Simulation summary

Formula, System, Theory, Remark, Result
oxidation of the Ge–H bond in the Ge cluster model GeH(GeH₃)₂-H by Br₂ in aqueous solution, "extra explicit H2O: 3, etchant: 1 mol/L, mechanism: one-step oxidation", PBE0-D3(BJ)/SMD//B3LYP-D4, "this method missed its lab check; no saddle was found, so a constrained structure stands in for it", free-energy barrier from the separated reactants for formation of the Ge–Br and H–Br bonds with cleavage of the Ge–H and Br–Br bonds at 25 °C 31.6 kJ mol⁻¹
the aqueous cleavage of the Ta-O bond of TaO(OH)2-OTaO(OH)2 (a cluster model of Ta2O5) by water, "1 further explicit water, in pure water, hydrolysis", ωB97M-V/C-PCM//B3LYP-D4, "this method missed its lab check; in ωB97M-V/SMD it lies below a neighboring minimum, so is no barrier from that side; includes the metal's uptake of water; the metal may hold too few waters; forms with a further bridge, which can be much lower, were left out", ΔGTS relative to the free reactants for Ta–O bond scission at 25 °C -3.6 kJ mol⁻¹
the aqueous cleavage of the Ge-Ge bond of GeH2(GeH3)-GeH3 (a cluster model of germanium) by F⁻, "no further explicit waters, etchant at 1 mol/L, direct path with no adduct", ωB97M-V/C-PCM//B3LYP-D4, "this method missed its lab check; no saddle was found, so a constrained structure stands in for it; with so few waters the separated reactants lie too high, so the etchant seems too reactive", "Gibbs energy of the transition state relative to the separated reactants (Ge-F forms and Ge-Ge breaks, 25 °C) 61.6 kJ/mol"